Simulation summary

Mg2Cu2Ga3 intermetallic [No. 12] was studied in DFT-r2SCAN, where its mean distance from the Cu site to its 10 nearest neighbours equals 2.645 Å.